First-principles data

Compound	System	Theory	Length of the breaking Ni–O bond [Å]	Mayer bond order of the breaking Ni–O bond	Length of the breaking H–O bond [Å]	Mayer bond order of the breaking H–O bond	Forming Ni–O bond length [Å]	Mayer bond order of the developing nickel–oxygen bond
the transition state of the gas-phase protolysis Ni(dmap)2 + CH3OH → Ni(CH3O)(dmap) + Hdmap	triplet path; Hdmap: 1-dimethylamino-2-propanol, dmap: 1-dimethylamino-2-propoxide	ωB97X-V	2.09	0.74	1.20	0.50	2.06	0.39